compound & case & functional & remark & E(0/1+) - E_VBM [eV] & E_CBM - E(0/1+) [eV] \\
\hline
m-HfO2 & F–H defect pair (F_O–H_i), O site, CN = 3 (Hf), d_avg = 2.08 Å, M = 1 μB (q = +1), 0 μB (q = 0), metastable at q = +1 & HSE06 & one charge is never the lowest (negative U) & 2.18 & 3.54 \\